Simulation summary

## NbMo6Cr [Amm2]
r²SCAN results
shortest Mo–Mo distance: 2.69 Å
d_NN(Mo–Cr): 2.70 Å
d_NN(Nb–Mo): 2.70 Å

## URb2Br4Cl2 [C2/m]
r2SCAN+U results
d_NN(U–Cl): 2.59 Å
d_NN(U–Br): 2.80 Å
d_NN(Rb–Cl): 3.38 Å

## CaAs [P-62m]
r2SCAN+rVV10 results
shortest As–As distance: 2.50 Å
d_NN(Ca–As): 2.97 Å

## W2Zr2C3 [C2/m]
r²SCAN results
d_NN(W–C): 2.05 Å
d_NN(Zr–C): 2.29 Å

## GaW3 [Pm-3n]
r²SCAN results
shortest W–W distance: 2.48 Å
d_NN(W–Ga): 2.78 Å

## Co3B [Cmcm]
r²SCAN results
d_NN(Co–B): 2.03 Å

## PtRh5Cr6 [Immm]
r²SCAN results
d_NN(Cr–Rh): 2.65 Å
d_NN(Cr–Pt): 2.69 Å

## Ag2Ca2F7 [C2/m]
r²SCAN results
d_NN(Ag–F): 2.12 Å
d_NN(Ca–F): 2.22 Å

## GaCu2Se2S [Cc]
r²SCAN results
d_NN(Cu–S): 2.24 Å
d_NN(Ga–S): 2.28 Å
d_NN(Cu–Se): 2.37 Å

## Bi2RbCs2Br9 [P321]
r2SCAN+rVV10 results
d_NN(Bi–Br): 2.73 Å
d_NN(Rb–Br): 3.56 Å
d_NN(Cs–Br): 3.83 Å

## ScCuLiF6 [P42nm]
r²SCAN results
d_NN(Cu–F): 1.91 Å
d_NN(Li–F): 1.97 Å
d_NN(Sc–F): 1.99 Å

## C6H4ClOTl [I-4]
r2SCAN+rVV10 results
d_NN(H–C): 1.08 Å
d_NN(C–O): 1.33 Å
shortest C–C distance: 1.39 Å
d_NN(C–Cl): 1.74 Å
d_NN(Tl–O): 2.54 Å

## Zn11AgLa [C2/m]
r²SCAN results
shortest Zn–Zn distance: 2.56 Å
d_NN(Ag–Zn): 2.58 Å
d_NN(La–Zn): 3.22 Å

## CaTlBrCl2 [Cmcm]
r2SCAN+rVV10 results
d_NN(Ca–Cl): 2.73 Å
d_NN(Ca–Br): 2.85 Å
d_NN(Tl–Br): 3.24 Å

## Ga4PtRhSc2 [Amm2]
r²SCAN results
d_NN(Rh–Ga): 2.52 Å
d_NN(Pt–Ga): 2.56 Å
d_NN(Sc–Rh): 2.76 Å
d_NN(Sc–Pt): 2.80 Å

## CsCmSe2 [R-3m]
r2SCAN+rVV10 results
closest curium–selenium separation: 2.94 Å
d_NN(Cs–Se): 3.58 Å

## YEr2Li3Se6 [C2/m]
r²SCAN results
d_NN(Li–Se): 2.82 Å
d_NN(Er–Se): 2.83 Å
d_NN(Y–Se): 2.85 Å

## Sn7Pt2Sr3 [Cmmm]
r²SCAN results
d_NN(Pt–Sn): 2.62 Å
d_NN(Sr–Sn): 3.36 Å

## Ga3Mn5Ge2 [Cmcm]
r²SCAN results
d_NN(Mn–Ge): 2.54 Å
d_NN(Mn–Ga): 2.55 Å

## NiNbTa [Fmmm]
r²SCAN results
shortest Ni–Ni distance: 2.43 Å
d_NN(Ta–Ni): 2.61 Å
d_NN(Nb–Ni): 2.65 Å

## In2BaSb4 [Pnma]
r2SCAN+rVV10 results
d_NN(In–Sb): 2.79 Å
d_NN(Ba–Sb): 3.55 Å

## IrZr2P [P21/m]
r²SCAN results
d_NN(Ir–P): 2.51 Å
d_NN(Zr–P): 2.70 Å
d_NN(Zr–Ir): 2.73 Å

## Au2Ag2Ba [I4/mmm]
r²SCAN results
shortest Au–Au distance: 2.73 Å
d_NN(Ag–Au): 2.81 Å
d_NN(Ba–Au): 3.41 Å

## ZnRuY [Imma]
r²SCAN results
shortest Zn–Zn distance: 2.62 Å
d_NN(Ru–Zn): 2.66 Å
d_NN(Y–Ru): 3.09 Å

## IrZrBa [P4/nmm]
r²SCAN results
d_NN(Zr–Ir): 2.69 Å
d_NN(Ba–Ir): 3.63 Å

## NiPtF6 [Fm-3m]
r2SCAN+U results
d_NN(Pt–F): 1.94 Å
d_NN(Ni–F): 1.98 Å

## CuMn2Ti3 [P4/mmm]
r²SCAN results
d_NN(Ti–Mn): 2.65 Å
d_NN(Ti–Cu): 2.67 Å

## SnBa2N2 [Cmce]
r²SCAN results
d_NN(Sn–N): 2.07 Å
d_NN(Ba–N): 2.70 Å

## ZnPtNi [Cm]
r²SCAN results
d_NN(Ni–Zn): 2.54 Å
d_NN(Pt–Zn): 2.54 Å
d_NN(Ni–Pt): 2.56 Å

## In3Ir2Sr2 [C2/m]
r²SCAN results
d_NN(Ir–In): 2.70 Å
d_NN(Sr–Ir): 3.08 Å

## MoNbTa2 [P4/mmm]
r²SCAN results
d_NN(Ta–Mo): 2.78 Å
d_NN(Ta–Nb): 2.86 Å

## Nb4OTe9I4 [C2/c]
r2SCAN+rVV10 results
d_NN(Nb–O): 1.98 Å
shortest Te–Te distance: 2.72 Å
d_NN(Nb–I): 2.82 Å
d_NN(O–Te): 2.85 Å